Calculated properties

We ran LDA on TiCuGeSi [P4/nmm] and found that its E_form is -0.46 eV atom⁻¹.
When Ba4AsI5 [#12] is calculated with PBEsol, the E_form is -1.81 eV atom⁻¹.
When HfVPtS6 [#156] is calculated with PBEsol (remark: doubtful: it includes the strain energy of another functional's geometry), the E_form is -1.00 eV atom⁻¹.
When Ti3Ir2CoAl3 [#189] is calculated with TM, the E_form is -0.73 eV atom⁻¹.
We ran PBEsol on La3PAs2 [#71] and found that its E_form is -1.54 eV atom⁻¹.
We ran PET-OMAD-S (machine-learned potential) on ordered CdAs0.25P1.75 [#3] and found that its E_form is -0.09 eV atom⁻¹.
We ran MACE-MPA-0 (machine-learned potential) on HfTi2SiO8 [#44] and found that its E_form is -3.14 eV atom⁻¹.
We ran PBEsol on Mn10PbSi [#12] (remark: doubtful) and found that its E_form is 0.08 eV atom⁻¹.
We ran optB88-vdW on Sn2HfS2Se4 [#156] and found that its E_form is -0.77 eV atom⁻¹.
We ran r²SCAN on ScMgLa2 [#25] and found that its E_form is 0.05 eV atom⁻¹.
We ran r²SCAN+SOC on PtCuS2 [#53] and found that its E_form is -0.39 eV atom⁻¹.
When BaLaSi2Ge2 [P-3m1] is calculated with HSE06 (remark: doubtful: it includes the strain energy of another functional's geometry), the E_form is -0.54 eV atom⁻¹.